First-principles data

compound & system & functional & remark & result \\
\hline
ZnSe & Se-on-Zn antisite, net spin 0 μB at charge 0 and 1 μB at charge -1 & r²SCAN & this method missed its lab check & ε(0/-) − E$_v$ 1.50 eV; E$_c$ − ε(0/-) 0.37 eV \\
bare non-crystalline HfO$_2$ & surface Hf atom (bonded to 5 O, and to O of the adsorbate; 2.0 Å below the adsorbate-free surface's top heavy atom) beside intact adsorbed EtOH, coverage 0.84 per nm² & PBEsol ΔSCF on r2SCAN+rVV10 geometries & its lab check passed, but had no case like this; one small patch, and a learned potential made the glass; at best metastable, as a reacted form is lower; less sure for a transition metal in a compound & Hf 4f7/2 chemical shift referenced to the substrate's own Hf 4f7/2 line 0.10 eV \\
NH$_3$ on Al/Cu-terminated η2-CuAl(001) (axis setting b < c < a) & - & optB88-vdW//rev-vdW-DF2 & the same calculation in rev-vdW-DF2 missed its lab check on binding energies & harmonic free energy of adsorption at 10 Pa and 200 °C 0.02 eV; harmonic free energy of adsorption at 10 Pa and 300 °C 0.24 eV; harmonic free energy of adsorption at 10 Pa and 400 °C 0.46 eV \\
gallium zinc oxide (amorphous, 1 Ga per 1 Zn) & O atom (bonded to 2 Ga and 2 Zn; to 2 Ga and 1 Zn without the defect; 2.96 Å from the defect) at an O vacancy (charge 0; the missing O was bonded to 2 Ga and 1 Zn; nearest metals Ga at 1.6 Å, Zn at 1.7 Å, Ga at 2.8 Å, Zn at 3.0 Å and Ga at 3.2 Å) & r²SCAN & such values missed their lab check; a learned potential made the glass & C_Q(¹⁷O) 5.31 MHz; η (EFG) 0.24 \\